First-principles data

Calculations on MoO2Cl2 adsorbed on a full inhibitor layer of hexamethyldisilazane (bound by SiMe3(NHSiMe3) → SiC3H10N* + SiC3H9*; 1.3 per nm²) on bare Mo(110) (1.54 nm² cell, gas at 10 Pa) with transition-state theory on rev-vdW-DF2//r2SCAN+rVV10 (remark: not checked against measurements; the adsorbed precursor is ionized, so this holds only at about one per cell; with estimated vibrations) yield a log10 of the fractional coverage of physisorbed or chemisorbed intact molecules in equilibrium with the gas at 400 °C, not counting reactions of -9.5.
Calculations on the gas-phase dissociative electron attachment e⁻ + Co(MeCp)(CO)2 → Co(CO)2 + MeCp⁻ with ωB97M-V//ωB97X-D3(BJ) (remark: not checked against measurements) yield a thermochemical threshold Eth(0 K) of 1.70 eV.
With RPBE//rev-vdW-DF2, we obtain for the reaction Co(cyclo[C(CHCH3)CHCHCHCH])(EtCp)* → Co(EtCp)* + cyclo[C(CHCH3)CHCHCHCH]* on Co(0001) a reaction barrier measured from the adsorbed reactant of 0.81 eV.
With HSE06 ΔSCF on r2SCAN+rVV10 geometries, we obtain for an N atom (in a molecule with no bond to the surface; bonded to 2 H and N; accepting an H bond from O; one of 2 alike) of intact adsorbed N2H4 on α-cristobalite SiO2(101) surface with 4.9 single silanol groups per nm² (coverage 0.61 per nm²) (remark: not checked against measurements) a ΔBE(N 1s) vs. N bonded to 2 H and N in N2H4(g) of 0.77 eV.
With r2SCAN + T-matrix and Boltzmann transport, we obtain for Y on Zn's site in ZnInGaO4 (R3m) (ordered model, charge +1, no free-carrier scattering, 1e20 defects/cm³, averaged over directions) (remark: this method missed its lab check on dopants that give free carriers; the defect's scattering is probably a little low; the real, disordered material conducts heat much less well) a lattice contribution to thermal conductivity at 300 K including boundary scattering with Lb = 20 nm of 5.19 W/(m·K), a lattice contribution to thermal conductivity at 300 K including boundary scattering with Lb = 100 nm of 8.68 W/(m·K) and a lattice contribution to thermal conductivity at 300 K including boundary scattering with Lb = 1000 nm of 14.1 W/(m·K).
Calculations on gaseous SiF2BrI⁻ (doublet, anion of: bromodifluoroiodosilane) with ωB97X-D3(BJ) yield a Hirshfeld partial charge on silicon of 0.22 e, a charge on each fluorine atom by Hirshfeld partitioning of -0.24 e, a Hirshfeld partial charge on bromine of -0.34 e, a Hirshfeld partial charge on iodine of -0.39 e, a Si Hirshfeld spin population of 0.46 and a Hirshfeld spin density on each fluorine atom of 0.02.
Calculations on the band of the scissor of SiH2 bonded to C and Ge (one mode per cell) at the reacting site after the step SiH3CH3(g) → SiH2CH3* + H* (at neighbouring atoms of two dimers in one row (bare Ge and bare Ge)) on bare Si(001) slab with the (2×1) reconstruction (2.4 nm² cell) with r2SCAN+rVV10 (remark: not checked against measurements; this method's intensities are noisy on Si and Ge, and weak ones by twofold or more; the product may have lower forms) yield a surface-normal component of the infrared intensity per cell of 16 km/mol.
With transition-state theory on r2SCAN-D4//PBE0-D3(BJ), we obtain for the gas-phase reaction TaO(OiPr)3 → Ta(O)H(OiPr)2 + Me2CO (remark: not checked against measurements; the saddle lies below the separated products) a log10 k∞ (s⁻¹) at 200 °C of -6.2, a log10 k∞ (s⁻¹) at 300 °C of -2.6 and a log10 k∞ (s⁻¹) at 400 °C of -0.1.
With r2SCAN+SOC, we obtain for Hf5NiSn3 (P6_3/mcm) (r2SCAN structure) a ρλ along the a axis at constant λ of 32.3 ×10⁻¹⁶ Ω m², a ρλ along the c axis at constant λ of 10.0 ×10⁻¹⁶ Ω m² and a resistivity scaling figure of merit ρλ (constant-λ approximation, from orientation-averaged σ) of 18.5 ×10⁻¹⁶ Ω m².
With r2SCAN-D4//rev-vdW-DF2, we obtain for solid Os2(C5HF6N2)2(CO)6 (C5HF6N2 has SMILES FC(F)(F)c1cc(C(F)(F)F)[n-]n1) (molecular crystal, space group P-421m, 2 formula units per primitive cell) (remark: the same calculation in rev-vdW-DF2 missed its lab check on differences between like compounds; melting and decomposition are ignored; this method overstates metal-organics' vapor pressures, on average over tenfold) a decimal logarithm of the saturated vapour pressure in Pa at 25 °C of -2.9, a decimal logarithm of the saturated vapour pressure in Pa at 50 °C of -1.3, a decimal logarithm of the saturated vapour pressure in Pa at 100 °C of 1.3, a decimal logarithm of the saturated vapour pressure in Pa at 150 °C of 3.3 and a sublimation temperature at 1 Torr vapor pressure of 392 K.
Calculations on Si–O bond cleavage in Si(OH)3-OSi(OH)3 (a cluster model of SiO2) by H2PO4⁻ in aqueous solution (3 further explicit waters, etchant at 1 mol/L, associative path) with ωB97M-V/C-PCM//B3LYP-D4 (remark: this method missed its lab check; the change with temperature is unreliable) yield a base-10 logarithm of the per-bond Eyring rate in s⁻¹ at 80 °C and an etchant concentration of 1 mol L⁻¹ of 2.6 and a base-10 logarithm of the per-bond Eyring rate in s⁻¹ at 160 °C and an etchant concentration of 1 mol L⁻¹ of 3.6.
Calculations on *Al(C2H5)2Br → *Al(C2H5)2 + *Br on Al3Ta(110) (Al-terminated) with r2SCAN+rVV10//rev-vdW-DF2 (remark: the same calculation in rev-vdW-DF2 missed its lab check; the top lies below the separated reactants or products) yield a reaction barrier measured from the adsorbed reactant of 0.43 eV and a transition-state level on the energy profile, with the gas-phase reactant as zero of -1.46 eV.
Calculations on adsorbed PH3 on Rh(111) with detailed balance with unit sticking on RPBE//rev-vdW-DF2 (remark: the same calculation in rev-vdW-DF2 missed its lab check on binding energies) yield a common logarithm of the desorption rate coefficient k_des in s⁻¹ at 200 °C of 4.4, a common logarithm of the desorption rate coefficient k_des in s⁻¹ at 300 °C of 6.2 and a common logarithm of the desorption rate coefficient k_des in s⁻¹ at 400 °C of 7.5.
Calculations on YCoC2 (Amm2) (r2SCAN structure, axes a < b < c) with DFT-PBEsol yield a specific Sharvin conductance, (001) plane of 0.258 ×10¹⁵ S/m², a specific Sharvin conductance, (100) plane of 0.349 ×10¹⁵ S/m², a specific Sharvin conductance, (010) plane of 0.258 ×10¹⁵ S/m², a specific Sharvin conductance, (110) plane of 0.319 ×10¹⁵ S/m², a specific Sharvin conductance, (101) plane of 0.335 ×10¹⁵ S/m² and a specific Sharvin conductance, (011) plane of 0.290 ×10¹⁵ S/m².
With HISS, we obtain for H_i in a-In-Ga-Zn-O (In:Ga:Zn = 2:2:1) (168-atom sample no. 7, Fermi level at the conduction band minimum, against ½H2) (remark: a learned potential made the glass; not checked against measurements) a formation energy of the energetically most favourable site, charge +1 of -0.65 eV and a lowest formation energy over sites at charge -1, considering only hydride configurations at -1 of 0.46 eV.
Calculations on W2CoB2 (Immm) ((010) top surface, current in that plane and perpendicular to [100], single crystal with fully diffuse surfaces) with r2SCAN + a Boltzmann size-effect model (remark: not checked against measurements; its bulk resistivity comes from a calculation that missed its lab check) yield a line resistivity at 295 K (5 nm CD, aspect ratio 1) of 58.8 μΩ-cm, a line resistivity at 295 K (10 nm CD, aspect ratio 1) of 41.0 μΩ-cm and a line resistivity at 295 K (20 nm CD, aspect ratio 1) of 32.4 μΩ-cm.
With r2SCAN+rVV10, we obtain for a freestanding (001)-oriented HfO2 thin film 6 cation layers thick, cut from the ferroelectric orthorhombic Pca2_1 phase (polar axis c, 1×2 cell, with 2 × (OH⁻ added on the positive face and H⁺ added on the negative face), doped with 2 Al for Hf and 1 O vacancy per 52 Å² cell, dopants in the middle layers) (remark: not checked against measurements; the doped film is only metastable; sensitive to the arrangement of H; the k-mesh can miss a band edge) an ionization energy I at the face with positive polarization charge of 6.43 eV, an ionisation energy at the polarisation's negative face of 5.77 eV, an EA (positive polar face) of 2.55 eV, a P− surface electron affinity of 1.89 eV and a calculated E_gap (counting any surface states) of 3.88 eV.
With r2SCAN ΔSCF on HSE06 geometries, we obtain for a Ga atom (bonded to 3 O at 1.88 to 1.94 Å and 1 N at 1.90 Å; bonded to the added N; at the interface) at an O vacancy with 2 N in place of 2 O beside it (charge 0; 1.1 Å into the amorphous InGaZn4O7 from the interface) in a stack of amorphous HfO2/amorphous InGaZn4O7 heterostructure (remark: atoms' shifts narrowly missed their lab check; one small model of the interface; includes a wider rearrangement of the stack) an EB(Ga 2p, with defect) − EB(Ga 2p, same atom without defect) of -0.40 eV.
Calculations on an O atom (neighbours Ga at 1.86 Å (which has 4 O), Ga at 1.87 Å (4 O), Ga at 1.88 Å (3 O); 3.61 Å from the defect) at an O vacancy holding one H (charge 0; as H on metal; the missing O was bonded to 1 In, 1 Ga and 1 Zn; nearest metals In at 1.9 Å, Zn at 2.1 Å, Ga at 2.3 Å, In at 3.3 Å and In at 3.4 Å) in amorphous oxide with a metal composition of In:Ga:Zn = 2:3:1 with HSE06 on r2SCAN geometries (remark: not checked against measurements; a learned potential made the glass; it may ionize in a larger cell; this form is never the stable one in HSE06) yield an isotropic ¹⁷O hyperfine constant a_iso of -53.7 MHz, a ¹⁷O hyperfine principal value (smallest in magnitude) of -45.5 MHz, an intermediate-magnitude principal value of the ¹⁷O hyperfine tensor of -46.0 MHz and a principal ¹⁷O hyperfine coupling constant of largest magnitude of -69.6 MHz.
With DFT-PBEsol, we obtain for an isolated Mo adatom on Ru(0001) whose top layer contains Co at a fraction of 1/4 (remark: the added element's arrangement is assumed) a nearest Ru neighbor distance in the transition-state geometry of the most favorable hop of 2.24 Å, a height above the topmost atom of the clean surface at the saddle point of the lowest-barrier hop of 1.68 Å, a Bader charge at the saddle point of the lowest-barrier hop of 0.43 e and a Hirshfeld spin moment (absolute value) of the diffusing adatom at the top of the lowest hopping barrier of 0.02 μ_B.
With harmonic transition-state theory on rev-vdW-DF2, we obtain for the elementary step HCHO* → CH2* + O* on the Si-terminated (111) surface of CoSi2 at a preadsorbed Si coverage of 16.1 nm⁻² (1.12 nm² cell) (remark: this method missed its lab check on clean surfaces' barriers) a log10(k1/s⁻¹), forward step, T = 200 °C of 1.2, a log10(k1/s⁻¹), forward step, T = 300 °C of 3.4, a log10(k1/s⁻¹), forward step, T = 400 °C of 5.0, a log10 of the reverse rate constant in s⁻¹ at 300 °C, per site at unit coverages of 5.5 and a log10 of the probability of reaction per surface impingement from the gas at 300 °C of -1.6.
Calculations on H_i in a-In-Ga-Zn-O (In:Ga:Zn = 3:1:1) (168-atom sample no. 7, Fermi level at the conduction band minimum, against ½H2) with DFT-HSE06 (remark: a learned potential made the glass; not checked against measurements) yield a formation energy of the energetically most favourable site, charge +1 of -1.46 eV, a lowest formation energy over sites at charge -1, considering only hydride configurations at -1 of 0.88 eV and a ΔEf of OH adjacent to two trapped electrons at its lowest-energy site (q = -1) of 0.15 eV.
Calculations on a vacancy of Ga in zinc-blende GaAs (F-43m) (charge -1, spin 1, about C3v symmetry, nucleus: Ga with 4 As at 2.45 to 2.46 Å, 4.86 Å from the atom with the most spin, mean of 3 alike) with r2SCAN on HSE06 geometries (remark: probably depends on the cell's size; the isotropic part lacks core polarization; in a test radical the isotropic part was over 25% off the all-electron value) yield a Fermi contact term for ⁶⁹Ga of -6.36 MHz and a b(⁶⁹Ga) (axial hf term, A∥ = a + 2b) of -0.19 MHz.
Calculations on O on C's site in 4H-SiC (P63mc) (4H polytype, hexagonal (h) C site, charge +1, 1 unpaired electron, no free-carrier scattering, 1e20 defects/cm³) with HSE06 (partly with r2SCAN force constants) + T-matrix and Boltzmann transport (remark: the same calculation in r2SCAN missed its lab check on dopants that give free carriers; the defect's scattering is probably a little low; leaves out scattering by the defect's spin or reorientation; from a small supercell, whose images affect the defect strongly) yield an in-plane (⊥ c) lattice thermal conductivity at 300 K of 223 W/(m·K) and a phonon thermal conductivity parallel to the c-axis at T = 300 K of 207 W/(m·K).